Calculated properties

compound  space group  case  theory  remark  result
K2PbGe2Se4  C2/m  -  DFT-LDA  doubtful: it includes the strain energy of another functional's geometry  enthalpy of formation -0.63 eV/atom
KTlTe2  I4/mcm  Pb substitutional on Tl, sublattice concentration 1/8  r2SCAN+rVV10  doubtful  substitutional energy -0.07 eV
Co2ZnSn4  R-3m  -  DFT (PBEsol)  -  mean density of states in a window of roughly ±0.2 eV centred on E_F 0.498 states/eV per atom; G_VRH 47.98 GPa; isotropic Young's modulus in the Voigt–Reuss–Hill (VRH) scheme 123.8 GPa; elastic modulus C11 159.1 GPa; elastic modulus C12 68.49 GPa; elastic modulus C13 62.30 GPa
CoCu6Al  R-3m  -  r2SCAN meta-GGA  without LO-TO splitting  highest phonon wavenumber at q = 0 (without LO–TO splitting) 307 cm-1
La2CoCrO6  R-3  -  PBEsol+U  -  largest local magnetic moment (spin contribution) 3.180 Bohr magnetons
ordered Mg0.5Cd0.5Se0.5Te0.5  R3m  -  r2SCAN meta-GGA  -  enthalpy of formation -0.95 eV/atom
PbCO2Cl(1 1 0) slab  C2/m  8.3 Å thick film  DFT (PBEsol)  -  surface energy per unit area 0.18 J m⁻²
MgSbAs  Cmc21  -  PET-OMAD-S (machine-learned potential)  -  enthalpy of formation -0.22 eV/atom
Ba2PoMnO6(1 1 0) slab  Fm-3m  8.7 Å thick film  r2SCAN+rVV10  not the ground state  largest local magnetic moment (spin contribution) 3.551 Bohr magnetons
Ca6ZrSe8  Fm-3m  neutral Se vacancy (6-fold site), 30-atom cell  DFT (PBEsol)  doubtful  cell spin magnetic moment 0.100 Bohr magnetons; largest local magnetic moment (spin contribution) 0.031 Bohr magnetons
Sb6Se4Te5  C2/m  sheet, 1 layer  rVV10  -  theoretical direct gap E_g,dir 0.604 eV
Co  Fm-3m  (111) surface, 8.0 Å film  DFT-LDA  -  total magnetic moment per atom 1.63 μB/atom